{"compound": "RbZnP", "space_group": "P63/mmc", "method": "DD-RSH-CAM", "calculated smallest valence-to-conduction band gap at the same k-point [eV]": 1.642}